Calculated properties

compound	space group	case	theory	remark	result	expt.
alpha′-Ag₃In	Pm3̄m	uniaxial ε_[001] = +3%, ε⊥ = 0	PBE	doubtful	DOS within ~0.2 eV of EF 0.316 states/eV per atom; energy difference ΔE with respect to the unstrained lattice 2.569 meV atom⁻¹	-
ordered Ta₀.₂₅Nb₀.₇₅P	Imm2	-	revPBE	-	DOS within ~0.2 eV of EF 0.228 states/eV per atom	-
HfTiNb₂N₄	P2/m	uniaxial [001] strain of -0.5%	PBEsol	-	DOS within ~0.2 eV of EF 0.390 states/eV per atom; energy difference ΔE with respect to the unstrained lattice 0.306 meV atom⁻¹; uniaxial stress σ (positive in tension) -1.868 GPa	-
MAX-phase Ti₂CGe	-	uniaxial [0001] strain of +2%	LAK	doubtful	DOS within ~0.2 eV of EF 0.387 states/eV per atom	-
NbSn₂Se₆	C2/m	-	r2SCAN+rVV10	-	DOS within ~0.2 eV of EF 0.232 states/eV per atom	-
FePd₃Cu₃Al	P4̄m2	-	PBE	-	DOS within ~0.2 eV of EF 0.593 states/eV per atom; spin polarization near EF -60.15 %; largest local magnetic moment (spin contribution) 3.135 Bohr magnetons	-
NiAs-type nickel selenide	-	+2% (0001) biaxial strain	PBEsol	-	DOS within ~0.2 eV of EF 0.691 states/eV per atom; energy difference ΔE with respect to the unstrained lattice 7.620 meV atom⁻¹; average of the two in-plane principal stresses (tension taken as positive) 4.127 GPa	-
NiAg	Cmmm	-	revPBE	doubtful	DOS within ~0.2 eV of EF 0.983 states/eV per atom; spin polarization near EF -47.70 %	-
WSe3	Pm-3m	-	GFN1-xTB (tight binding)	-	DOS within ~0.2 eV of EF 0.658 states/eV per atom; Fermi-surface average of vF 2.999 10⁵ m/s; relative energy vs. the P4/ncc polymorph 300.8 meV atom⁻¹	-
NbMoS₃Se	-	free-standing 2D crystal, uniaxial strain of +1.5% parallel to the shortest primitive vector, no Poisson relaxation	GFN1-xTB (tight binding)	-	DOS within ~0.2 eV of EF 0.838 states/eV per atom; energy difference ΔE with respect to the unstrained lattice 1.702 meV atom⁻¹; σ2D (uniaxial, tensile positive) 1.005 N/m	-
MoPI	P-6m2	-	rev-vdW-DF2	-	DOS within ~0.2 eV of EF 0.832 states/eV per atom; spin polarization near EF 53.71 %; largest local magnetic moment (spin contribution) 1.524 Bohr magnetons	-
NbWO₄	Cmmm	under an applied pressure of 2 GPa	PBEsol	-	DOS within ~0.2 eV of EF 0.483 states/eV per atom	-
WMoSb2	P-6m2	+1.6% biaxial strain in the (10-10) plane	AM05	-	DOS within ~0.2 eV of EF 0.575 states/eV per atom; Fermi-surface average of vF 4.673 10⁵ m/s	-
La₂MoN₂O₂	P6̄m2	under an applied pressure of 20 GPa	revPBE	doubtful	DOS within ~0.2 eV of EF 0.262 states/eV per atom; spin polarization near EF -36.07 %; largest local magnetic moment (spin contribution) 0.875 Bohr magnetons	-
ReWS₂Se₂	P6̄m2	-	PBE+D3(BJ)	-	DOS within ~0.2 eV of EF 0.428 states/eV per atom; spin polarization near EF 13.00 %; largest local magnetic moment (spin contribution) 0.395 Bohr magnetons	-
TiAlC₂	P4/mmm	-	LDA	-	DOS within ~0.2 eV of EF 0.517 states/eV per atom; Fermi-surface average of vF 4.260 10⁵ m/s	-
ordered Sn₀.₂₅Si₀.₂₅Ge₀.₅	Fmm2	+3% (001) biaxial strain	LAK	-	DOS within ~0.2 eV of EF 0.034 states/eV per atom	-
nickel disilicide	I4/mcm	-	PBE	-	DOS within ~0.2 eV of EF 0.301 states/eV per atom	-
Pd4GeSi	P-6m2	-	PW91	-	DOS within ~0.2 eV of EF 0.470 states/eV per atom	-
MgAg₂In	Fm3̄m	uniaxial [111] strain of -3%	LDA	doubtful: the k-mesh, or the interpolation on it, may be too coarse	DOS within ~0.2 eV of EF 0.215 states/eV per atom; Fermi-surface average of vF 13.58 10⁵ m/s	-
EuZnSn	Immm	-	LDA (VWN)	-	DOS within ~0.2 eV of EF 0.973 states/eV per atom; spin polarization near EF 67.60 %; largest local magnetic moment (spin contribution) 6.714 Bohr magnetons	-
MoAl₂	I4/mmm	-	PBEsol	-	DOS within ~0.2 eV of EF 0.893 states/eV per atom; Fermi-surface average of vF 3.092 10⁵ m/s	-
CdPb₃Te₄	Pm3̄m	+1.6% (001) biaxial strain	r2SCAN	doubtful: the k-mesh, or the interpolation on it, may be too coarse	DOS within ~0.2 eV of EF 0.064 states/eV per atom	-
CoPd₃B₂	Fmm2	keeping the CoNi₃B₂ lattice	optB86b-vdW	-	DOS within ~0.2 eV of EF 0.551 states/eV per atom; largest local magnetic moment (spin contribution) 0.000 Bohr magnetons	-
L10 NiFe	P4/mmm	-	PBEsol	-	DOS within ~0.2 eV of EF 0.621 states/eV per atom; Fermi-surface average of vF 4.495 10⁵ m/s; spin polarization near EF -34.94 %; largest local magnetic moment (spin contribution) 2.562 Bohr magnetons	Fe0.5Ni0.5 (alloy, Fm-3m): ordered moment = 2.6 μB (for Fe, neutron diffraction and magnetometry)
AgCrTiS4	P2/m	-	PBE	-	DOS within ~0.2 eV of EF 0.127 states/eV per atom; spin polarization near EF 19.79 %; largest local magnetic moment (spin contribution) 3.016 Bohr magnetons	-
KInSn	F4̄3m	-	PBEsol	doubtful	DOS within ~0.2 eV of EF 0.057 states/eV per atom	-
Sr₂CuO₂Br₂	I4/mmm	-	LDA	-	DOS within ~0.2 eV of EF 0.141 states/eV per atom	-
SrCaFe₂O₆	P4/mmm	-	PBE	doubtful	DOS within ~0.2 eV of EF 0.218 states/eV per atom; spin polarization near EF -30.66 %	-
SnZr₂CGe₂	I4̄m2	-1.5% (001) biaxial strain	r2SCAN	-	DOS within ~0.2 eV of EF 0.392 states/eV per atom; average of the two in-plane principal stresses (tension taken as positive) -1.140 GPa	-
GeV₃C₃Sn	Pmm2	under an applied pressure of 6 GPa	PBE	-	DOS within ~0.2 eV of EF 0.500 states/eV per atom	-
CoAgZn₂	P4/mmm	+0.5% (001) biaxial strain	PW91	doubtful	DOS within ~0.2 eV of EF 0.497 states/eV per atom	-